[HSE06 on r²SCAN geometries] a-InGaZnO₄ model prepared by cooling at 3 K/ps, In atom (bonded to 6 O at 2.06 to 2.45 Å), pristine structure from quench run 1 (remark: such values missed their lab check, which had only other elements; a learned potential made the glass; the sign means little, as η is near 1): ¹¹⁵In nuclear quadrupole coupling constant (C_Q) = 163 MHz
[harmonic transition-state theory on RPBE//rev-vdW-DF2] Ni(CH₂CHCH₂)* ⟶ Ni* + CH₂CHCH₂* dissociation on the Si-terminated (111) facet of NiSi₂ (remark: the saddle is mainly another motion than the bond's breaking): log10 of the rate constant of the forward reaction in s⁻¹ at 200 °C = 4.0, log10 of the rate constant of the forward reaction in s⁻¹ at 300 °C = 5.5, log10 of the rate constant of the forward reaction in s⁻¹ at 400 °C = 6.5, log10 of the reverse reaction rate per site in s⁻¹ at unit coverages and 300 °C = 9.0